[r²SCAN] orthorhombic Zr₅Os₂B₈ (Immm, orthorhombic) (remark: the magnetic order is undecided): total magnetic moment per atom = 0.00 Bohr magnetons per atom
[r²SCAN+rVV10] monoclinic ordered CuTe₀.₂S₀.₈ (Pc, monoclinic): ρ_calc = 5.26 g/cc, energy above the convex hull of competing phases = 14 meV per atom, cohesive energy per atom = 3.78 eV/atom, total density of states (TDOS) at EF = 0.65 per eV per atom
[r²SCAN] YTiRh2H12 (R-3m): maximum local moment m_max = 0.28 Bohr magnetons, spontaneous magnetization = 0.05 T, unsigned degree of spin polarisation at EF = 22 %, min(E_non-FM) − EFM = 8 meV per magnetic atom
[r²SCAN+rVV10] hexagonal V₂MoSe₆ (P6₃/mmc, hexagonal) (remark: the magnetic order is undecided): total magnetic moment per atom = 0.00 Bohr magnetons per atom
[r²SCAN] tetragonal ScFeC (P4₂/mmc, tetragonal): formation energy from the elements = -0.25 eV/atom
[r²SCAN+rVV10] Y2ZnAs2Se (Pnma): formation energy from the elements = -1.42 eV/atom
[r²SCAN] orthorhombic Ge₂ON₂ (Pnnm, orthorhombic): formation energy from the elements = -0.60 eV/atom
[r²SCAN] Ga7Ge2 (C2/m): atomic volume = 20.6 Å^3/atom
[r²SCAN+rVV10] monoclinic Mn₇As₃ (C2, monoclinic): computed bandgap = 0.00 eV
[r²SCAN] trigonal Mg₃B₂I₁₂ (P-3, trigonal): total magnetic moment per atom = 0.00 Bohr magnetons per atom
[HSE06] tetragonal lead tetrafluoride (PbF₄) (I4/mmm, tetragonal): computed bandgap = 3.91 eV
[r²SCAN] orthorhombic BaSr₇Ti₄Tc₄O₂₄ (Pmmm, orthorhombic): total magnetic moment per atom = 0.00 Bohr magnetons per atom
[HSE06] Be4SiO3N2 (I-4m2): computed bandgap = 5.77 eV
[HSE06] monoclinic Cu₁₆Fe₆O₁₇ (C2, monoclinic): atomic volume = 14.6 Å^3/atom
[r²SCAN+U+rVV10] orthorhombic NaFeO(SeO₃) (P2₁2₁2₁, orthorhombic): formation energy from the elements = -1.43 eV/atom
[r²SCAN+rVV10] triclinic Na₁₅Sn₄ReO₁₈F₂ (P-1, triclinic): K0 = 81 GPa
[r²SCAN+rVV10] triclinic Li₂C₂O₄·8H₂O (P-1, triclinic): atomic volume = 7.2 Å^3/atom
[r²SCAN] tetragonal BaZnSnSe₄ (P4mm, tetragonal): total magnetic moment per atom = 0.00 Bohr magnetons per atom
[r²SCAN] selenospinel CuRh₂Se₄ (100): surface energy σ = 0.74 J m-2
[r²SCAN+U] monoclinic Li₂Cu₂O₃ (C2, monoclinic): total magnetic moment per atom = 0.01 Bohr magnetons per atom
[spin-polarised G0W0@HSE06] CuCdO2 (P2/c), start: HSE06: height of the lowest empty d state above the conduction band bottom from one-shot GW on top of HSE06 = 2.07 eV
[r²SCAN] HfCoNi4 (F-43m): maximum local moment m_max = 1.84 Bohr magnetons, spontaneous magnetization = 0.42 T, unsigned degree of spin polarisation at EF = 52 %, min(E_non-FM) − EFM = 48 meV per magnetic atom
[r²SCAN+rVV10] MoSbS4 (P63/mmc): formation energy from the elements = -0.42 eV/atom
[r²SCAN+U] monoclinic copper metaborate (CuB₂O₄) (Pc, monoclinic): maximum local moment m_max = 0.72 Bohr magnetons, spontaneous magnetization = 0.00 T, min(E_non-FM) − EFM = -2 meV per magnetic atom